compound, symmetry, system, functional, remark, Seebeck coefficient S at T = 900 K and doping concentration 1e+18 cm⁻³ [uV/K], Seebeck coefficient S at T = 900 K and doping concentration 1e+19 cm⁻³ [uV/K], Seebeck coefficient S at T = 900 K and doping concentration 1e+20 cm⁻³ [uV/K], Seebeck coefficient S at T = 900 K and doping concentration 1e+21 cm⁻³ [uV/K]
BiN2F5, #71, holes, HSE06 with spin–orbit coupling, "The holes are so heavy that they may hop rather than move in bands, which the calculation assumes", 898, 699, 501, 301